DFT results

a 10 nm layer of Ga$_{18}$In$_{18}$N$_{36}$:Hg was studied in HSE06 multiphonon and radiative capture in SRH statistics, where its decimal logarithm of the non-radiative Shockley–Read–Hall lifetime equals -5.95 s.